BaIr2Si2 in P21/c, r2SCAN structure, axes b < c < a
functional: DFT-PBEsol
mean Fermi velocity v_F: 3.70 ×10⁵ m/s

WC-type niobium nitride in P-6m2, hexagonal, r2SCAN structure
functional: DFT-PBEsol
mean Fermi velocity v_F: 3.16 ×10⁵ m/s

NaCl-type scandium bismuthide, r2SCAN structure
functional: r²SCAN + spin-orbit coupling
remark: without dispersion, so weakly bound layers or chains may lie too far apart
mean Fermi velocity v_F: 6.30 ×10⁵ m/s

LaPdPb in P-62m, hexagonal, r2SCAN structure
functional: LAK
mean Fermi velocity v_F: 3.98 ×10⁵ m/s

LiPtIn2 in Fm-3m, r2SCAN structure
functional: r²SCAN + spin-orbit coupling
mean Fermi velocity v_F: 11.7 ×10⁵ m/s

Cu3Sn in P63/mmc, hexagonal, r2SCAN structure
functional: DFT-r2SCAN
mean Fermi velocity v_F: 10.9 ×10⁵ m/s

C15 YRh2, r2SCAN structure
functional: LAK
mean Fermi velocity v_F: 4.62 ×10⁵ m/s

cubic rhenium trioxide in Pm-3m, cubic, r2SCAN structure
functional: LAK
mean Fermi velocity v_F: 9.00 ×10⁵ m/s

LuCuSn in P63/mmc, r2SCAN structure
functional: LAK
mean Fermi velocity v_F: 6.49 ×10⁵ m/s

D022 TaNi3 in I4/mmm, tetragonal, r2SCAN structure
functional: DFT-HSE06
mean Fermi velocity v_F: 6.85 ×10⁵ m/s

Y5Ru2 in C2/c, monoclinic, r2SCAN structure, axes b < c < a
functional: DFT-HSE06
mean Fermi velocity v_F: 2.61 ×10⁵ m/s

TlCu4Se3 in P4/mmm, r2SCAN structure
functional: DFT-HSE06
mean Fermi velocity v_F: 4.95 ×10⁵ m/s

HfNiP in Pnma, orthorhombic, r2SCAN structure, axes b < a < c
functional: r²SCAN + spin-orbit coupling
mean Fermi velocity v_F: 3.07 ×10⁵ m/s

YMgPd in P-62m, hexagonal, r2SCAN structure
functional: LAK
mean Fermi velocity v_F: 3.91 ×10⁵ m/s

CsC8 in P6/mmm, r2SCAN structure
functional: r²SCAN + spin-orbit coupling
mean Fermi velocity v_F: 6.86 ×10⁵ m/s

rock-salt lutetium monotelluride in Fm-3m, cubic, r2SCAN structure
functional: DFT-PBEsol
remark: without dispersion, so weakly bound layers or chains may lie too far apart; the lattice has imaginary phonons at 295 K in one or more functionals
mean Fermi velocity v_F: 8.28 ×10⁵ m/s